DFT results

Within DFT-r2SCAN, monoclinic V2FeRuSb2 (space group Pm) is found to have a D(E_F) of 0.071 per eV per atom.
Within DFT-r2SCAN, orthorhombic Ti2RhPt5 (space group Pbam) is found to have a D(E_F) of 0.45 per eV per atom.
orthorhombic ScTi5Ru6 (space group Immm) was studied in DFT-r2SCAN, where its D(E_F) equals 0.23 per eV per atom.
Y8SiTe4S3 (space group R-3m) was studied in r²SCAN+rVV10, where its D(E_F) equals 0.40 per eV per atom.
Within DFT-r2SCAN, La6RuIr2Pt (space group R3) is found to have a D(E_F) of 0.45 per eV per atom.
tetragonal Ti2VGa (space group P4/mmm) was studied in DFT-r2SCAN, where its D(E_F) equals 1.08 per eV per atom.
Within DFT-r2SCAN, hexagonal Hf6ZrTi2 (space group P6/mmm) is found to have a D(E_F) of 0.72 per eV per atom.
Within DFT-r2SCAN, orthorhombic Mg8RuAg2 (space group Immm) is found to have a D(E_F) of 0.34 per eV per atom.
TiTaTe4 (space group P2/m) was studied in r²SCAN+rVV10, where its D(E_F) equals 0.53 per eV per atom.
tetragonal Ti2AlSn (space group I-4m2) was studied in DFT-r2SCAN, where its D(E_F) equals 0.61 per eV per atom.
Within DFT-r2SCAN, tetragonal Y2Rh4ZnGa3 (space group P-4m2) is found to have a D(E_F) of 0.44 per eV per atom.
orthorhombic Sr2CuN (space group Cmcm) was studied in DFT-r2SCAN, where its D(E_F) equals 0.11 per eV per atom.
monoclinic Mg3IrIn (space group P21/m) was studied in DFT-r2SCAN, where its D(E_F) equals 0.37 per eV per atom.
cubic Sc12Ni6In (space group Im-3) was studied in DFT-r2SCAN, where its D(E_F) equals 0.88 per eV per atom.
monoclinic Ca2Pd3Sb2 (space group C2/m) was studied in DFT-r2SCAN, where its D(E_F) equals 0.41 per eV per atom.
Within DFT-r2SCAN, rhombohedral Pt3Ge4 (space group R-3m) is found to have a D(E_F) of 0.29 per eV per atom.